Simulation summary

optB86b-vdW on r²SCAN geometries run on intermetallic IrAl (No. 221), La diffusion by exchange with a vacancy, on Ir's site, paired with a vacancy of Ir (remark: not checked against measurements; may not be converged with the cell's size; the host rearranges differently round the pair and the lone vacancy) finished: solute-vacancy binding energy (positive if they attract) = 0.87 eV
r²SCAN+rVV10 run on a shorted capacitor of wurtzite AlN (0001) between Pt(111) electrodes, 8 cation planes thick, fcc Pt strained to fit the film, abrupt single-domain model, with 1/3 N removed for each outermost cation at its top interface, polarized toward the top interface (remark: not checked against measurements; an electrode reconstructed) finished: out-of-plane zero-field polarization of the structure in the film's middle (counted from the layered hexagonal structure) = 129.4 μC/cm², electric displacement field in the film's middle = 124.6 μC/cm², out-of-plane strain in the film's middle (relative to the bulk at the same in-plane lattice) = -0.5 %
HSE06 ΔSCF on r²SCAN geometries run on amorphous InGaZnO_x (In/Ga/Zn molar ratio 4/1/1), Ga atom (with a share of the trapped electrons; neighbours O at 1.85, 1.86 and 1.94 Å; nearest metal In at 2.70 Å; 1.84 Å from the defect) at an O vacancy holding one H (charge -1; as H on metal; the missing O was bonded to 2 In, 1 Ga and 1 Zn; nearest metals In at 1.7 Å, Ga at 1.8 Å, Zn at 2.3 Å, In at 2.5 Å and Zn at 3.8 Å) (remark: not checked against measurements; a learned potential made the glass; metals trap two of the electrons, and in HSE06 such forms are almost never as stable as charge +1; without the cell's charged background, about 0.2 eV higher per unit of positive charge) finished: core-level Ga 2p binding-energy shift (relative to its element's mean in the defect-free film) = -0.30 eV
r2SCAN meta-GGA run on monoclinic HfO2, Sn substitutional on Hf paired with a W substitutional on Hf, in its lowest form at each charge (remark: not checked against measurements) finished: relaxation volume (charge +1, Fermi level at the valence band top) = -3.7 Å³, relaxation volume (charge +1, Fermi level at the conduction band bottom) = -2.8 Å³
r2SCAN meta-GGA run on rhombohedral LaAlO3 (R-3c), Ca on La's site next to N on O's site, in its lowest form at each charge (remark: rough, as the host's stress is far from linear; the supercell may bias an open shell's anisotropy; depends on the cell's size; not checked against measurements) finished: lowest principal value of the elastic dipole (positive if it expands the crystal) (charge +3, Fermi level at the valence band top) = 2.9 eV, middle principal value of the elastic dipole (positive if it expands the crystal) (charge +3, Fermi level at the valence band top) = 9.1 eV, highest principal value of the elastic dipole (positive if it expands the crystal) (charge +3, Fermi level at the valence band top) = 23.4 eV
HSE06 on r²SCAN geometries run on amorphous In-Ga-Zn oxide (In:Ga:Zn = 2:1:3), O atom (bonded to 3 In; 3.91 Å from the defect) at interstitial H (charge -1; as H on metal; nearest metals Ga at 1.6 Å, In at 2.1 Å, In at 2.9 Å, Zn at 3.4 Å and Ga at 3.7 Å) (remark: such values missed their lab check; a learned potential made the glass; usually not the lowest form at this charge; includes a lasting rearrangement of the glass) finished: quadrupole coupling C_Q of ¹⁷O = 4.08 MHz
HSE06 ΔSCF on r²SCAN geometries run on amorphous InGaZnO_x (In/Ga/Zn molar ratio 1/4/1), O atom (of a hydroxyl; neighbours Ga at 1.92 Å (which has 5 O), Zn at 2.17 Å (5 O), Zn at 2.31 Å (5 O); H at 0.984 Å; 0.98 Å from the defect) at interstitial H (charge -1; as a hydroxyl; nearest metals Ga at 2.5 Å, Zn at 2.5 Å, Ga at 2.5 Å, Ga at 2.5 Å and Ga at 2.7 Å) (remark: a learned potential made the glass; metals trap two of the electrons, and in HSE06 such forms are almost never as stable as charge +1; includes a lasting rearrangement of the glass; without the cell's charged background, about 0.2 eV higher per unit of positive charge) finished: core-level O 1s binding-energy shift (relative to its element's mean in the defect-free film) = 0.38 eV
RPBE on r²SCAN geometries run on VN (vanadium nitride) (No. 187), Nb diffusion by exchange with a vacancy, on V's site, paired with a vacancy of V (remark: not checked against measurements; activation energies built on it missed their lab check) finished: migration barrier (within the (001) plane) = 2.85 eV, upper bound on the migration barrier (in all three dimensions) = 3.08 eV, top of the highest hop in which the guest moves (above the lowest guest-vacancy pair) = 2.85 eV
HSE06 hybrid DFT run on an In vacancy near the interface of HfO2 on In-terminated InAs(001), 0.2 Å into the InAs from interface 2, the lower cation-terminated (001) face of InAs against HfO2, at a site bonded to 2 As + 3 O (remark: one site in one model; one charge is only metastable; includes a wider rearrangement of the stack; the defect moves or rebonds away from this site; not converged with the cell's size; this method missed its lab check) finished: vertical level above valence band of InAs (charge -2 to -3) = 0.89 eV, relaxation energy after the vertical transition (charge -2 to -3) = 0.20 eV, vertical level above valence band of InAs (charge -3 to -2) = 0.41 eV, relaxation energy after the vertical transition (charge -3 to -2) = 0.28 eV, mass-weighted displacement ΔQ between the charge states (-2/-3) = 6.0 amu^½ Å
rev-vdW-DF2//r²SCAN+rVV10 run on fivefold site of FeF3(01-12), reaction Fe* + 3 F* + CH4(g) → Fe vacancy + FeF2(CH3)(g) + HF(g) at a top Fe atom (originally bonded to 5 F), 1.33 nm² cell (remark: r2SCAN+rVV10 missed its lab check on which materials etch) finished: overall reaction energy per atom removed = 4.67 eV
HSE06 hybrid DFT run on galena (PbS) (No. 225), Mo substitutional on Pb (remark: this charge state isn't settled) finished: distance from the Mo atom to its nearest neighbour, S (charge +1) = 2.54 Å, displacement of the Mo atom from the lattice site (charge +1) = 0.03 Å
r²SCAN+rVV10 run on hydroxylated α-cristobalite SiO2(101) (single silanols, 4.9 OH/nm²), band of the torsion of OH bonded to Si (one mode per cell) at the reacting site after the step Hf-O-H* + ZnEt2 → Hf-O-ZnEt* + C2H6 (earlier: HfCl4 binds at O-H and loses Cl as HCl, then H2O replaces the grafted group's Cl with OH, releasing HCl (three times)), 1.6 nm² cell (remark: not checked against measurements; the product may have lower forms) finished: infrared intensity (per cell, field normal to the surface) = 32 km/mol
LAK on r²SCAN geometries run on amorphous In2O3, O atom (bonded to 4 In; 3.50 Å from the defect) (the higher in coupling of 2 such) at an O vacancy (charge +2; the missing O was bonded to 3 In; nearest metals In at 2.2 Å, In at 2.3 Å, In at 2.4 Å, In at 3.1 Å and In at 3.2 Å) (remark: such values missed their lab check; a learned potential made the glass; the sign means little, as η is near 1) finished: quadrupole coupling C_Q of ¹⁷O = -1.71 MHz
r²SCAN+rVV10 run on initially bare W(110), after adsorbing 3.5 N per nm², 0.85 nm² cell finished: number of broken back bonds in the cell = 0
rev-vdW-DF2 run on (001) face of bare monoclinic ZrO2, ordered monolayer of the alcohol C8H18O (R-OH → RO* + H*, R = octyl, H* on a surface anion), 2.48 molecules per nm², 2 per cell (remark: this kind of calculation missed its lab check; such changes were mostly too negative; the surface may rebuild to a lower form) finished: change in work function on coating (the step in the vacuum level, with no band bending) = -0.97 eV
optB86b-vdW on r²SCAN geometries run on Mo2C (Pbcn), dissolved Cd, rich limits set by the pure elements or spontaneous vacancies, ignoring other compounds (remark: the same calculation in r2SCAN missed its lab check) finished: equilibrium activation energy of diffusion by Mo vacancies, from its most stable site (Mo-rich) = 5.24 eV, equilibrium activation energy of diffusion by Mo vacancies, from its most stable site (C-rich) = 4.96 eV